First-principles data

| crystal | space group | functional | formation energy [eV/atom] |
|---|---|---|---|
| Cu<sub>2</sub>Li<sub>2</sub>SiTe<sub>4</sub> | Pnma, No. 62 | r²SCAN | -0.45 |